{"compound": "cubic BAs", "space_group": "F-43m", "system": "(110) surface, 15.3 Å film", "method": "PBE+D3(BJ)", "electron affinity [eV]": 4.57}
{"compound": "monoclinic YBi₂SbS₆", "space_group": "#8", "system": "two-dimensional structure, 1-layer-thick film", "method": "PBE+D3(BJ)", "remark": "doubtful", "electron affinity [eV]": 4.80}
{"compound": "rhombohedral Sb₂Se₂Te", "space_group": "#160", "system": "two-dimensional structure, 2-layer-thick film", "method": "vdW-DF-cx", "remark": "doubtful", "electron affinity [eV]": 5.24}
{"compound": "MgZnO2", "space_group": "C2/m", "system": "(010) surface, 7.5 Å film", "method": "GGA-PBEsol", "electron affinity [eV]": 3.95}
{"compound": "WSSe", "space_group": "P-3m1", "system": "sheet, 4 layers", "method": "r2SCAN+D3(BJ)", "electron affinity [eV]": 3.58}
{"compound": "(010)-oriented monoclinic PbSn₂O₃ surface", "space_group": "#11", "system": "d_slab = 7.9 Å", "method": "GGA-PBEsol", "electron affinity [eV]": 3.52}
{"compound": "(11-20)-oriented rhombohedral Pb₂SSe surface", "space_group": "#166", "system": "d_slab = 8.5 Å", "method": "HSE06@PBE", "electron affinity [eV]": 3.27}
{"compound": "(100)-oriented tetragonal GaAl₄P₅ surface", "space_group": "#119", "system": "d_slab = 7.8 Å", "method": "BLYP+D3", "electron affinity [eV]": 3.76}
{"compound": "(001)-oriented monoclinic GeSiN₂O surface", "space_group": "#4", "system": "d_slab = 14.4 Å", "method": "revPBE", "electron affinity [eV]": 3.34}
{"compound": "chalcopyrite BeSnAs2", "space_group": "I-42d", "system": "(110) surface, 15.8 Å film", "method": "RPBE", "electron affinity [eV]": 4.24}
{"compound": "rhombohedral zinc gallium sulfide", "space_group": "#166", "system": "two-dimensional structure, 1-layer-thick film", "method": "HSEsol", "electron affinity [eV]": 3.68}
{"compound": "B₃PN₂", "system": "two-dimensional structure", "method": "GGA-PBEsol", "electron affinity [eV]": 2.71}
{"compound": "(100)-oriented tetragonal Sr₂ZrTiO₆ surface", "space_group": "#87", "system": "d_slab = 11.2 Å", "method": "GGA-PBEsol", "electron affinity [eV]": 3.16}
{"compound": "tetragonal zinc(II) selenide", "space_group": "#129", "system": "two-dimensional structure, 4-layer-thick film", "method": "HSE06@PBE", "electron affinity [eV]": 3.63, "expt.": "ZnSe (F-43m): electron affinity = 3.9 eV"}
{"compound": "WMoSe₄", "system": "two-dimensional structure", "method": "PW91", "electron affinity [eV]": 3.58}
{"compound": "matlockite-type bismuthyl bromide", "system": "two-dimensional structure, 3-layer-thick film", "method": "r2SCAN meta-GGA", "electron affinity [eV]": 4.81}